DFT results

| Compound | Space group | Method | Intraband plasma frequency [eV] | √⟨v_F²⟩ [×10⁵ m/s] | ρλ [×10⁻¹⁶ Ω m²] | Smallest intraband plasma frequency [eV] | Maximum Drude plasma frequency [eV] | ρλ along the most favorable axis [×10⁻¹⁶ Ω m²] |
|---|---|---|---|---|---|---|---|---|
| Ca2PtGa12 | P4/mmm | DFT (r2SCAN) | 5.01 | 8.52 | 18.0 | 2.31 | 5.91 | 13.1 |
| Ru6Ga5Ge | Cmmm | DFT (r2SCAN) | 6.38 | 5.03 | 7.30 | 5.79 | 6.76 | 6.66 |
| MoPt14Cu | P4/mmm | DFT (r2SCAN) | 4.48 | 3.11 | 8.87 | 3.52 | 4.89 | 7.92 |
| Ba3YTe4 | P2/c | r²SCAN+rVV10 | 2.69 | 5.75 | 40.0 | 2.56 | 2.87 | 35.7 |
| Au5Ga2Sn2 | C2/m | DFT (r2SCAN) | 5.42 | 7.99 | 14.2 | 4.68 | 5.82 | 12.5 |
| LaAuSi3 | I4mm | DFT (r2SCAN) | 5.05 | 8.03 | 17.0 | 3.29 | 5.73 | 13.7 |
| Hf6ON2 | P-31m | DFT (r2SCAN) | 2.59 | 2.45 | 19.8 | 2.50 | 2.63 | 19.7 |
| Nb12Zn3Al | Pmmm | DFT (r2SCAN) | 3.71 | 3.15 | 12.3 | 3.56 | 3.82 | 11.6 |